* HfSn₂SiO₈ (space group Immm): r²SCAN+D3(BJ)-ATM calculated widest gap near the Fermi level 2.906 eV, calculated gap between filled and empty levels 2.906 eV
* zirconium nickel silicide ZrNi₂Si, (101̄0)-cut slab, approximately 10 Å thick, indexed in the ordered unit cell, with Ru on the outermost Ni sites: PBEsol density of states within about 0.2 eV of the Fermi level 0.575 states/eV per atom
* Pt₃PdCoNiSi₆ (space group Pm): SOGGA density of states within about 0.4 eV of the Fermi level 0.164 states/eV per atom
* KZnAs (space group P-6m2), S substituting for As, 1 in 12: HSE06 (remark: doubtful: it includes the strain energy of another functional's geometry) substitution energy 0.24 eV